First-principles data

Compound & Space group & System & Functional & Remark & Result \\
\hline
baddeleyite (ZrO$_{2}$) & - & aluminum–yttrium defect pair (AlZr–YZr), charge -1, spin 1/2, about C1 symmetry, nucleus: Zr with 7 O at 2.05 to 2.28 Å, 6.76 Å from the atom with the most spin & DD-PBE0 on HSE06 geometries & this charge is never the stable one; the isotropic part lacks core polarization & anisotropic component (A∥ − A$_{iso}$)/2 of the ⁹¹Zr hyperfine tensor -0.25 MHz \\
gas-phase dissociative electron attachment e⁻ + CrO2(OH)(OiPr) → CrO2(OH) + OiPr⁻ & - & - & B2GP-PLYP-D3(BJ)//ωB97X-D3(BJ) & not checked against measurements; the double hybrid and the other functionals disagree; spin-contaminated & thermochemical threshold at 0 K 4.30 eV \\
amorphous In-Ga-Zn oxide (In:Ga:Zn = 1:1:2) & - & 23 O atoms (those within 4 Å of the defect) at an O vacancy with one H 4.3 Å away (charge -1; as H on metal; the missing O was bonded to 2 In and 2 Zn; the metals nearest to the vacant site are In at 1.7 Å, Zn at 1.9 Å, Zn at 2.0 Å, Zn at 2.6 Å and Zn at 3.3 Å) & r2SCAN meta-GGA & not checked against measurements; a learned potential made the glass; it may ionize in a larger cell; metals trap two of the electrons, and in HSE06 such forms are almost never as stable as charge +1; includes a lasting rearrangement of the glass; without the cell's charged background, about 0.2 eV higher per unit of positive charge & initial-state contribution to the mean oxygen 1s binding-energy shift from the same atoms in the absence of the defect -0.02 eV \\
gas-phase dissociative electron attachment e⁻ + Mn(OH)(acac) → Mn(acac) + OH⁻ & - & acac: acetylacetonato & r²SCAN-D4//ωB97X-D3(BJ) & not checked against measurements & thermochemical threshold at 0 K 2.62 eV \\
reaction Si$_{3}$H$_{8}$* → SiH$_{3}$SiH$_{2}$SiH$_{2}$* + H* on Ru/Si-terminated CsCl-type RuSi(110) precovered with 7.2 Cl per nm² & - & simulation cell of 0.97 nm² in the surface plane & optB88-vdW//rev-vdW-DF2 & not checked against measurements; the surface itself rearranges; the layer rearranges into a higher form than its reference, and a lower one may exist; it may split as it lands & reaction energy relative to isolated adsorbed species, without coadsorbate interactions 1.00 eV \\
TiB$_{2}$ & P6/mmm & interstitial vanadium diffusion & r2SCAN meta-GGA & not checked against measurements; may not be converged with the cell's size & solution energy at the highest saddle point, relative to bulk V 10.74 eV \\
zincite (ZnO) & - & rhenium-for-zinc substitution (ReZn), most stable geometry for each charge state & HSE06 hybrid DFT & not checked against measurements & lowest principal value of the force dipole tensor at defect charge q = +2, Fermi level at the top of the valence band (positive when it dilates the crystal) 6.6 eV; intermediate principal value of the elastic dipole tensor (positive = expansive) for charge state +2, Fermi level at the VBM 10.0 eV; P$_{max}$(q = +2, E$_{F}$ = E$_{VBM}$), largest eigenvalue of the elastic dipole tensor (positive = expansion) 16.8 eV \\
decomposition of adsorbed SiHCl$_{3}$ to adsorbed SiHCl$_{2}$ and adsorbed Cl on silicon-terminated tetragonal MoSi$_{2}$(112) with 8.1 preadsorbed chlorine atoms per square nanometer & - & simulation cell of 1.24 nm² in the surface plane & harmonic transition-state theory on rev-vdW-DF2 & this method missed its lab check on clean surfaces' barriers; the surface itself rearranges; the layer has a lower arrangement that the search missed; the layer rearranges into a higher form than its reference, and a lower one may exist; may include a further rebuilding of the surface & log10(k$_{1}$/s⁻¹), forward step, T = 200 °C -17.0; log10(k$_{1}$/s⁻¹), forward step, T = 300 °C -12.0; log10(k$_{1}$/s⁻¹), forward step, T = 400 °C -8.4 \\
Mo$_{3}$Si & Pm$\bar{3}$n & B bound to the Mo vacancy, B coordinated by 2 Si and 6 Mo, vacancy formation energy included, B referenced to α-rhombohedral boron and removed Mo to elemental Mo & r²SCAN+rVV10 on rescaled r²SCAN geometries & not checked against measurements & E$_{sol}$ (no ZPE) 2.38 eV \\
individual aluminum atom adsorbed on the (100) surface of copper under an equibiaxial compressive strain of 3% & - & - & r²SCAN+rVV10 & - & energy change on swapping places with a surface atom -0.161 eV \\
ZnO (P63mc) with Ge on 2.08% of the Zn sites (8.8×10²⁰ cm⁻³) & - & periodic array of neutral dopants, at the undoped r2SCAN lattice, site symmetry 3m, no spin-orbit coupling & r2SCAN meta-GGA & not checked against measurements & electron–dopant coupling strength (RMS matrix element × cell volume, Δk = 0.60 Å⁻¹, 1.05 eV from the CB edge) 100 eV Å³ \\
amorphous In-Ga-Zn oxide (In:Ga:Zn = 4:1:1) & - & Zn atom (neighbours O at 1.93, 1.95 and 2.07 Å; H at 1.68 Å; nearest metal Ga at 3.03 Å; 1.68 Å from the defect) at an O vacancy holding one H (charge -1; as H on metal; the missing O was bonded to 2 In, 1 Ga and 1 Zn; nearest metals In at 1.7 Å, Ga at 1.8 Å, Zn at 2.3 Å, In at 2.5 Å and Zn at 3.8 Å) & r2SCAN meta-GGA & such values missed their lab check; a learned potential made the glass; metals trap two of the electrons, and in HSE06 such forms are almost never as stable as charge +1 & ⁶⁷Zn C_Q -22.3 MHz; electric field gradient asymmetry parameter 0.29 \\
amorphous In-Ga-Zn oxide (In:Ga:Zn = 3:1:1) & - & In atom (bonded to 5 O; 3.06 Å from the defect) at interstitial H (charge -1; as H on metal; nearest metals Zn at 1.6 Å, Ga at 1.8 Å, In at 3.1 Å, In at 3.3 Å and In at 3.3 Å) & r2SCAN meta-GGA & not checked against measurements; a learned potential made the glass; usually not the lowest form at this charge; without the cell's charged background, about 0.2 eV higher per unit of positive charge; with the core hole its sign may differ & initial-state chemical shift of the In 1s binding energy from its mean in the defect-free film 0.14 eV; initial-state In 1s core-level binding energy shift relative to the same atom in the defect-free structure -0.24 eV \\
Si dangling bond (backed by three C) with N in place of the Si near the interface of SiO2 on the polar faces of 4H-SiC (model 3) & - & 0.7 Å deep in 4H-SiC, interface 1, Si-face (0001) 4H-SiC/SiO$_{2}$ & HISS & one site in one model; one charge is only metastable; the defect moves or rebonds away from this site; the same calculation in HSE06 missed its lab check & Fermi level above the 4H-SiC VBM at which charge states +2 and +1 have equal formation energy -0.04 eV \\
Au & Fm$\bar{3}$m & substitutional Y solute on the Au site at a coherent (111) twin boundary & r²SCAN (VASP) & - & yttrium Bader net charge at the nearest site to the fault plane 1.8 e; minimum Y–Au separation for the site nearest the fault plane 2.955 Å; off-site shift Δr(Y) at the site closest to the fault 0.00 Å; Bader charge of Y far from the fault 1.8 e; shortest Y–Au bond length far from the fault 2.948 Å; off-site shift Δr(Y) at a site remote from the fault 0.00 Å \\
InGaZnO$_{4}$ & P2/m & nitrogen–tin defect pair (NO–SnIn), ordered cations, In-site coordination 6 O (2.19 Å mean) and O-site coordination 3 In + 1 Zn (2.12 Å mean), magnetic moment 2 μB at charge +2 and 1 μB at charge +1, metastable structure in charge state +1 & HSE06 + one-dimensional multiphonon theory & one charge is never the lowest (negative U); the pair isn't bound at some charges; such values missed their lab check badly, and real capture can be far faster & hole trapping cross-section at 300 K, direct multiphonon mechanism, trap charge +1 before capture 2.4e-19 cm²; hole trapping cross-section at 150 K, direct multiphonon mechanism, trap charge +1 before capture 1.2e-20 cm²; hole trapping cross-section at 450 K, direct multiphonon mechanism, trap charge +1 before capture 1e-18 cm²; hole capture coefficient C$_{p}$ at 300 K by direct multiphonon capture, initial charge state +1 2e-12 cm³/s; E$_{a}$(σ$_{p}$) near 300 K, q = +1 before capture 0.10 eV \\